Simulation summary

* rhombohedral KLiSe₆At₂ [R3]: DFT-HSE06 atomic volume 40.8 Å3/atom